DFT results

HSE06 gives carbon substituting for silicon with added hydrogen close to the interface of SiO2 with the (0001) and (000-1) faces of 4H-SiC (3.2 Å into the 4H-SiC from interface 1, the Si face, (0001), of 4H-SiC against SiO2) (remark: one site in one model; the passivant doesn't stay bonded at the defect; this method missed its lab check) an isotropic C-13 hyperfine coupling of the atom with the most spin (charge state 0) of 143.3 MHz.